Heusler Cu<sub>2</sub>InLu was studied in RPBE, where its lattice constant a equals 6.648 Å. In experiments on Cu2InLu (Fm-3m), a = 6.509 Å (MnCu2Al type).

A C atom (in C8H20HfN2; bonded to 3 H and C; one of 4 alike) of the adsorbed product of the step O-H* + O-Hf(NEt2)3* → (O)2Hf(NEt2)2* + HNEt2 (earlier: Hf(NEt2)4 binds at O-H and loses NEt2 as HNEt2) on a-SiO<sub>2</sub> with OH coverage of 4.1 nm⁻² (adsorbed at a surface density of 0.69 × 10¹⁴ per cm²) was studied in HSE06 ΔSCF on r2SCAN+rVV10 geometries (remark: its lab check passed, but had no case like this; one small patch, and a learned potential made the glass; the surface is metastable, as it has a lower form; the product may have lower forms), where its core-level C 1s binding energy (from the vacuum level of the adsorbate-free surface, calibrated to one measured line) equals 289.64 eV.

An O atom (bonded to 1 In, 1 Ga and 2 Zn; 3.22 Å from the defect) at interstitial H (charge +1; as a hydroxyl; nearest metals Zn at 2.4 Å, Zn at 2.5 Å, Zn at 2.6 Å, Ga at 2.6 Å and In at 2.6 Å) in amorphous InGaZnO<sub>4</sub> generated with a cooling rate of 270 K/ps was studied in HSE06 on r2SCAN geometries (remark: such values missed their lab check; a learned potential made the glass), where its quadrupole coupling C_Q of ¹⁷O equals 2.93 MHz.

an unsupported 5-cation-layer slab model of the rutile (P42/mnm) SnO<sub>2</sub> (110) surface (adsorbate-free) was studied in one-shot HSE06 on r2SCAN+rVV10 orbitals and geometries (remark: this method missed its lab check; the k-mesh can miss a band edge), where its ionisation energy (from the bulk band edge, mean of both faces) equals 9.07 eV.

a single W adatom on bare bixbyite In2O3(111) (surface reaction allowed) was studied in HSE06+D3(BJ)//r2SCAN+rVV10 (remark: the same calculation in r2SCAN+rVV10 missed its lab check; it reacts with the surface, and a lower structure may well be missing), where its binding energy against the free atom (positive if bound) equals 6.65 eV.

The reaction C4H12NSi* + H2O → C4H13NSi + OH* at a full inhibitor layer of bis(dimethylamino)dimethylsilane (bound by SiMe2(NMe2)2 → SiC4H12N* + C2H6N*; 1.3 per nm²) on bare W(110) (1.48 nm² cell) was studied in RPBE//r2SCAN+rVV10 (remark: r2SCAN+rVV10 missed its lab check on layers' densities and losses), where its reaction energy (from the separated reactants to the separated products) equals -0.05 eV and its reaction energy (from the separated reactants to the separated products, with the surface annealed) equals -0.21 eV.

Within RPBE//rev-vdW-DF2, the reaction Mo((CH3)3CN)(N(CH3)2)* → Mo((CH3)3CN)* + N(CH3)2* on Si-terminated hexagonal MoSi2(10-11) (remark: the surface itself rearranges; no saddle, and the path may rise further; the top lies below the separated reactants or products) is found to have an energy of the proposed path's top above the adsorbed reactant of -0.21 eV.

Within PBE0-D3(BJ)/SMD//B3LYP-D4 with no outer waters, the aqueous equilibrium [ScF5(H2O)]²⁻ + F⁻ ⇌ [ScF6]³⁻ + H2O (remark: the same calculation in ωB97M-V/SMD missed its lab check; the method's mean absolute error on like measurements is 8.8 log units) is found to have a log10 of the binding constant at 25 °C of 7.1.

the Au vacancy on Al-terminated fluorite AuAl2(111) (ideal cut, lowest-energy termination) was studied in PBEsol (remark: the same calculation in r2SCAN missed its lab check on pure metals' adatoms; its lowest form is Al vacancy plus Al on Au's site; a lower path may exist; this ideal face wouldn't be stable in equilibrium), where its migration barrier equals 1.30 eV, its activation energy of diffusion, formation plus migration (stoichiometric crystal at 300 °C) equals 2.42 eV and its saddle-point energy relative to the unreconstructed defect equals 0.78 eV.

Within r2SCAN-D4//ωB97X-D3(BJ), the gas-phase dissociative electron attachment e⁻ + HfEt(NMe2)2 → HfEt(NMe2) + NMe2⁻ (remark: not checked against measurements; the spin-orbit correction may lower a closed shell slightly too much) is found to have a thermochemical threshold energy at 0 K of 3.51 eV.

Within transition-state theory with Eckart tunneling on PW6B95-D3(BJ)//ωB97X-D3(BJ), the gas-phase ligand exchange Ir(Me-amd)(CO)2 + BH3 → IrH(CO)2 + BH2N(C(CH3)(NCH3))(CH3) (Me-amd: N,N'-dimethylacetamidinate) (remark: not checked against measurements; in ωB97M-V at 300 °C it's limited by the products' separation, so only an upper bound; overstated, as the saddle lies below the reactants; the pair may be trapped as a complex) is found to have a log10 of the rate constant in cm³ molecule⁻¹ s⁻¹ (100 °C, high-pressure limit) of -10.0, a log10 of the rate constant in cm³ molecule⁻¹ s⁻¹ (200 °C, high-pressure limit) of -9.5, a log10 of the rate constant in cm³ molecule⁻¹ s⁻¹ (300 °C, high-pressure limit) of -9.3 and a log10 of the rate constant in cm³ molecule⁻¹ s⁻¹ (400 °C, high-pressure limit) of -9.2.

In_Rh at the unstable stacking fault along the 1/6[11-2] slip path on (111) in cubic Rh (Fm-3m) was studied in r2SCAN (remark: not checked against measurements), where its segregation energy (on the site nearest the fault plane, negative if bound) equals -0.181 eV and its change in the fault energy per 1% of sites (estimated for a dilute random solution) equals -9.6 mJ/m².

Cu on As's site in monoclinic As2Se3 (P21/c) (on the 4e site with 3 Se neighbours at a mean 2.43 Å, with the pure elements as reservoirs) was studied in r2SCAN+rVV10 with HSE06 band edges + a polaron self-interaction correction (remark: not checked against measurements), where its formation energy with Fermi level in mid gap equals 0.93 eV and its most stable charge with Fermi level in mid gap equals -1 e.

Within PBE0-D3(BJ)//ωB97X-D3(BJ), the gas-phase dissociative electron attachment e⁻ + Ti(NMe2) → Ti⁻ + NMe2 (remark: not checked against measurements; a ground state's spin is unsure) is found to have a thermochemical threshold energy at 0 K of 2.71 eV.

the aqueous half-reaction [MoO2(OH)2(H2O)] + H⁺ + e⁻ ⇌ [MoO(OH)3(H2O)] was studied in ωB97M-V/SMD//B3LYP-D4 with no outer waters (remark: this method missed its lab check; the method's mean absolute error on like measurements is 0.49 V), where its standard reduction potential vs SHE equals 0.19 V.

A platinum-on-zirconium substitution in baddeleyite (O<sub>2</sub>Zr) (most stable configuration of each charge state) was studied in HSE06 (remark: not checked against measurements), where its relaxation volume (charge -2, Fermi level at the valence band top) equals 4.7 Å³, its relaxation volume (charge -2, Fermi level at the conduction band bottom) equals 5.9 Å³, its slope of the formation energy with tensile biaxial strain in the (001) plane (charge -2, Fermi level at the valence band top) equals -229 meV/% and its slope of the formation energy with tensile strain under uniaxial stress along [100] (charge -2, Fermi level at the valence band top) equals -73 meV/%.

NiI<sub>2</sub> on Ni(111) was studied in optB88-vdW//rev-vdW-DF2 (remark: the same calculation in rev-vdW-DF2 missed its lab check), where its adsorption energy (negative if bound) equals -4.03 eV and its formation energy (against Ni(s), HI(g) and H2(g)) equals -3.30 eV.

The reaction Hf(NO3)4 → HfN4O12* (with its ring open) at a full inhibitor layer of acetic acid (bound by AcOH → C2H3O2* + ½ H2; 7.6 per nm²) on clean (0001) surface of ruthenium (simulation cell cross-section 1.57 nm²) was studied in optB88-vdW//r2SCAN+rVV10 (remark: not checked against measurements; an inhibitor lifts off the surface, over an unknown barrier; includes a rearrangement of the surface; the adsorbed precursor is ionized, so this holds only at about one per cell; the inhibitors move aside, over an unknown barrier), where its activation barrier (from the adsorbed state) equals 0.50 eV.

Within r2SCAN, P at the coincidence interface of Mo(001) with TiN(001) (one solute atom per 0.79 nm², matched at 8:9 surface cells, rotated by 45°, TiN strained by -0.7% and -0.7%) (remark: this method missed its lab check; an idealized interface, with no sites tried inside the TiN) is found to have a Rice-Wang change in the work of separation per solute atom (negative if embrittling) (solute on the Mo fracture surface) of -0.95 eV and a change in the work of separation per area (solute on the Mo fracture surface) of -0.19 J/m².

A surface Ru atom (bonded to 6 Al and 4 Ru, and to 2 Si of the adsorbate; 0.1 Å above the adsorbate-free surface's top heavy atom) beside reacted Si2Cl6 (split into Cl3Si2 (on Ru) and 3 × Cl (on Al and Ru)) on bare RuAl(110) (coverage 1.00 per nm²) was studied in PBEsol ΔSCF on r2SCAN+rVV10 geometries (remark: its lab check passed, but had no case like this; its calibration, in a metal, may not carry over; other products may be lower), where its core-level Ru 3d5/2 binding energy (from the Fermi level, calibrated to one measured line) equals 279.29 eV.

Within rev-vdW-DF2, the band of the rock of CH3 bonded to N (mixed with the antisymmetric deformation of CH3 bonded to N; the highest in wavenumber of 3 such; 3 modes per cell) at the reacting site after the step Si-H* + Hf(NMe2)4 → Si-Hf(NMe2)3* + HNMe2 on Si<sub>0.5</sub>Ge<sub>0.5</sub>(100)-(2×1):H (one H bonded to each dimer atom) (supercell cross-section 1.2 nm²) (remark: one random arrangement of the alloy; the product may have lower forms) is found to have a harmonic wavenumber (intensity-weighted mean) of 1244 cm-1.

Within B2GP-PLYP-D3(BJ)//ωB97X-D3(BJ), the polar dissociation of an isolated BOCl<sub>2</sub> molecule to BOCl⁺ and Cl⁻ by electron impact (remark: not checked against measurements) is found to have a thermochemical threshold energy at 0 K of 9.89 eV.

Within RPBE on rescaled r2SCAN geometries, a freestanding 0.7-nm-thick (110)-oriented thin film of tetragonal AlTi (P4/mmm) (5-atomic-layer film, symmetric Al termination, indexed in the four-atom cell setting) (remark: functionals differ widely on its moments) is found to have a largest atomic magnetic moment of 0.08 μB, a lowest atomic magnetic moment (negative if opposed to the largest) of 0.00 μB and a net sum of the atomic magnetic moments (per 5-atom cell) of 0.16 μB.

One Ar atom in amorphous SiBCN with 8% H (modelled as Si28B24N54C8H10) (at one cell's lowest site, centred 3.02 Å from the nearest atom of the undisturbed glass, closest contact Ar to H 3.02 Å) was studied in r2SCAN+rVV10 (remark: not checked against measurements; the glass is a bond-switching model), where its solution energy (from the free gas, negative if bound) equals -0.34 eV and its zero-point correction to the solution energy equals 0.01 eV.

Within r2SCAN+rVV10, Pca2₁ Hf<sub>0.5</sub>Zr<sub>0.5</sub>O<sub>2</sub> with 6.25% Ti on the cation sites (coherent with the (111) plane of the polar phase at -1% biaxial strain, in its own most stable orientation, one SQS supercell (Hf<sub>15</sub>Zr<sub>15</sub>Ti<sub>2</sub>O<sub>64</sub>)) is found to have an effective coordination number of Ti of 6.1, a mean bond length of Ti of 2.021 Å, an effective coordination number of Hf of 6.8, a mean bond length of Hf of 2.124 Å, an effective coordination number of Zr of 6.8 and a mean bond length of Zr of 2.136 Å.

Within r2SCAN+rVV10, bis(ethylcyclopentadienyl)ruthenium adsorbed on a full inhibitor layer of HCOOH (bound by HCOOH + NH2* → CHO2* + NH3; 4.3 per nm²), less one molecule per cell, on non-crystalline Si<sub>3</sub>N<sub>4</sub> with 4.3 surface NH<sub>2</sub> and 4.3 surface NH per square nanometer (simulation cell cross-section 1.16 nm²) (remark: not checked against measurements; crowded by its periodic images; one patch of a glass that a learned potential made; the slab has a lower form) is found to have a molecular adsorption energy (negative if bound) of -1.04 eV.

Within r2SCAN, calcium-doped Hf<sub>0.5</sub>Zr<sub>0.5</sub>O<sub>2</sub> in the polar Pca2_1 phase, Ca on 6.25% of cation sites with compensating V_O on 3.12% of O sites (ε<sub>biax</sub> = -2%, (001) film, one Hf<sub>15</sub>Zr<sub>15</sub>Ca<sub>2</sub>O<sub>62</sub> SQS, monodomain, axes: 1 long, 3 along P (P = 0 in fluorite)) (remark: not checked against measurements) is found to have an elastic constant C11 of 396 GPa, an elastic constant C22 of 377 GPa, an elastic constant C33 of 407 GPa, an elastic constant C23 of 146 GPa, an elastic constant C13 of 135 GPa and an elastic constant C12 of 187 GPa.

Within r2SCAN+rVV10, Gd/Nb co-doped tetragonal ZrO<sub>2</sub> (P42/nmc) with 6.25% Gd and 6.25% Nb on the cation sites (0 GPa, Zr<sub>28</sub>Gd<sub>2</sub>Nb<sub>2</sub>O<sub>64</sub> quasirandom supercell, single configuration) is found to have an effective coordination number of Gd of 7.8, a mean bond length of Gd of 2.338 Å, an effective coordination number of Zr of 6.7, a mean bond length of Zr of 2.154 Å, an effective coordination number of Nb of 4.3 and a mean bond length of Nb of 1.923 Å.

the gas-phase reaction ReI5 → ReI4 + I was studied in ωB97M(2)//PBE0-D3(BJ) (remark: a ground state's spin is unsure), where its bond dissociation enthalpy at 298 K equals 146.6 kJ/mol.

the gas-phase dissociative electron attachment e⁻ + GeCl4(NHMe2) → GeCl3(NHMe2)⁻ (as loosely held pieces) + Cl was studied in PBE0-D3(BJ)//ωB97X-D3(BJ) (remark: not checked against measurements), where its thermochemical threshold energy at 0 K equals -0.01 eV.

O vacancy near the amorphous ZrO<sub>2</sub>/amorphous Al<sub>2</sub>O<sub>3</sub> interface (5.4 Å from interface 1 in a-ZrO<sub>2</sub>, coordinated by 3 Zr) was studied in HISS (remark: one site in one model; shallow levels aren't counted; a lower structure may be missing), where its stable charge with the Fermi level at the VBM of amorphous ZrO2 equals 2 e and its stable charge with the Fermi level at the CBM of amorphous ZrO2 equals 0.00 e.

Within r2SCAN ΔSCF on r2SCAN+rVV10 geometries, a C atom (bonded to 3 H and C; C-C 1.47 Å) of intact adsorbed acetylacetone (enol) on clean α-Al<sub>2</sub>O<sub>3</sub>(0001) surface (adsorbed at a surface density of 0.73 × 10¹⁴ per cm²) (remark: not checked against measurements; at best metastable, as a reacted form is lower) is found to have a core-level C 1s binding-energy shift (relative to C bonded to 3 H and C in gaseous Hacac, 1.49 Å from its heavy neighbour) of -0.11 eV, an initial-state part of the C 1s shift (relative to C bonded to 3 H and C in gaseous Hacac, 1.49 Å from its heavy neighbour) of 0.85 eV and a final-state (screening) part of the C 1s shift (relative to C bonded to 3 H and C in gaseous Hacac, 1.49 Å from its heavy neighbour) of -0.96 eV.